Calculated properties

Compound; Symmetry; System; Theory; Result
Pd3Au2In2; R-3m; mercury replacing gold, 1 in 8; DFT (r2SCAN); density of states within about 0.4 eV of the Fermi energy 0.329 states/eV per atom
MoRu3Ge4; R3; -; DFT (PBEsol); "density of states within about 0.4 eV of the Fermi energy 0.638 states/eV per atom; RuGe–MoGe mixing energy (P213 endmembers as reference) 20.08 meV per atom"
Pt2CuGa; I4/mmm; neutral Pt vacancy, 32-atom cell; DFT (PBEsol); density of states within about 0.4 eV of the Fermi energy 0.279 states/eV per atom
Ba2PtSi; R3m; neutral platinum-site vacancy, 28-atom cell; r2SCAN+SOC; density of states within about 0.4 eV of the Fermi energy 0.751 states/eV per atom
Nb3WPt2Al6; R3m; -; vdW-DF3-opt2; "density of states within about 0.4 eV of the Fermi energy 0.409 states/eV per atom; W2PtAl3–Nb2PtAl3 mixing energy (R-3m endmembers as reference) -17.08 meV per atom"
Cu3Au-type VIr3; -; -; r2SCAN+D3(BJ)-ATM+SOC; density of states within about 0.4 eV of the Fermi energy 0.614 states/eV per atom
Ba2Pd4AuGe3; P-4m2; neutral germanium-site vacancy (4-fold site), 30-atom cell; DFT (r2SCAN); density of states within about 0.4 eV of the Fermi energy 0.448 states/eV per atom
La2IrPt3Ga4; C222; lead replacing gallium (site 2 of 3), 1 in 12; HISS; density of states within about 0.4 eV of the Fermi energy 0.408 states/eV per atom